Calculated properties

compound; symmetry; case; lab value; method; remark; result
ZnTaB4; Pmmm; -; -; MACE-MPA-0 (machine-learned potential); doubtful: it relaxed to a cell whose proportions differ from the given one's by over 8%; volume 9.4 Å³ per atom
Pb4SSe3; Pmm2; -; -; LDA; -; calculated smallest direct gap 0.239 eV
CrZrHfN3; I4mm; -; -; WC; -; calculated band gap 0.00 eV
tin monosulfide; -; 2D form, uniaxial Δa/a0 = +0.8%, with a the shortest lattice vector; -; PBEsol; -; transverse strain in the plane -0.585 %
alpha-Ga2O3; R-3c; -; smallest direct gap 5.3 eV (α (corundum)); HSE06@PBE; -; calculated smallest direct gap 4.615 eV
MoW2NbS8; Pmm2; -; -; PBE+D3(BJ); -; formation energy -1.01 eV per atom
Sn2TeS; P4/mmm; -; -; CHGNet 0.3.0 (machine-learned potential); -; volume 28.6 Å³ per atom
vanadium(II) chloride; C2/m; +3% [010]/[001] shear strain; -; LDA; -; "largest spin moment on one atom 2.739 μB; energy relative to the unstrained cell 0.655 meV/atom; shear stress 0.378 GPa"